DFT results

Crystal	Symmetry	System	Method	Result
KCuTe	P63/mmc	-	r²SCAN	lattice thermal conductivity in its best direction at 300 K by the Boltzmann equation in r2SCAN 3.69 W/(m K)
orthorhombic ordered In1.5Al0.5Cl3	Cmc21, no. 36	-	HSE06	calculated band gap 3.17 eV
anti-Th3P4-type Bi3Pr4	-	-	r²SCAN+rVV10	formation energy -1.06 eV per atom
monoclinic NiZnGe2O6	C2/c, no. 15	-	r²SCAN+U	shear modulus 59 GPa; Young's modulus 153 GPa
orthorhombic Y3AsO7	Cmcm, no. 63	nonmagnetic calculation	r²SCAN	volume 12.4 Å³ per atom
rhombohedral Rh4Sc3Li	R-3m, no. 166	-	r²SCAN	product of λ and the phonons' mean square energy in r2SCAN, with any correction for spin-orbit coupling 65 meV²; logarithmic mean energy of the phonons that couple in r2SCAN, with any correction for spin-orbit coupling 17.4 meV; depairing current density without defects 0.00 MA/cm²
tetragonal ordered Sn0.25Ge0.75(1 1 1) slab	P-4m2, no. 115	-	r²SCAN	surface energy 0.93 J/m²
orthorhombic VMg2N3	Cmc21, no. 36	-	phonons at Γ and the response to a field (r²SCAN+rVV10)	static permittivity, as AMSET was given it 11.8; polar phonon's effective energy 90 meV
B2 CoFe	-	-	r²SCAN	share of the positive part of the expansion at 300 K that modes with a negative Grüneisen parameter cancel, by r2SCAN 0.00 %; mean linear thermal expansion at 300 K in the full quasi-harmonic approximation by r2SCAN 8.3 10⁻⁶/K
lambda-Fe2Mo(21-30) slab	-	-	r²SCAN	surface energy 2.78 J/m²
monoclinic ZnCu2SiSe2S2	C2, no. 5	-	r²SCAN	calculated band gap 1.24 eV
trigonal Al2GaNi2(11-20) slab	P-3m1, no. 164	nonmagnetic calculation	r²SCAN	surface energy 1.73 J/m²